{"formula": "Ba5Mg4Ga", "case": "(110) surface slab, film thickness ~9 Å, {110}-oriented with respect to the parent cubic axes, Sn in place of the outermost Ga", "xc": "HSEsol", "density of states within about 0.2 eV of the Fermi level [states/eV per atom]": 0.802}
{"formula": "AuGeTe4", "case": "(100) film, about 10 Å thick (on the ordered crystal's own axes)", "xc": "optB88-vdW", "density of states within about 0.2 eV of the Fermi level [states/eV per atom]": 0.631}
{"formula": "V2MoMn", "sg": "Fm-3m", "xc": "HSE", "density of states within about 0.2 eV of the Fermi level [states/eV per atom]": 0.578, "mean Fermi velocity [10⁵ m/s]": 5.493}
{"formula": "YAuAgIn", "sg": "F-43m", "case": "(110) surface, 7.3 Å film", "xc": "r²SCAN", "density of states within about 0.2 eV of the Fermi level [states/eV per atom]": 0.625}